Computed values

- Na$_2$NbPN$_4$ (I-4, no. 82): DFT (r2SCAN) formation enthalpy -0.86 eV/atom
- Pd3CeRb2F12 (#166): DFT (r2SCAN) EFG V$_{zz}$ (Rb) -1.87 ×10²¹ V/m², asymmetry parameter η of the Rb EFG tensor 0.00, Rb quadrupolar coupling magnitude 6.03 MHz, Rb NQR frequency ν$_{NQR}$ (highest line) 3.02 MHz, EFG V$_{zz}$ (Ce) 14.4 ×10²¹ V/m², asymmetry parameter η of the Ce EFG tensor 0.00